Simulation summary

Compound & Functional & Energy relative to the initial configuration [eV] \\
\hline
Si: the Si(001) surface with 1 Br, 1 P and 1 Si added, structure 67123c & PBEsol & -1.46 \\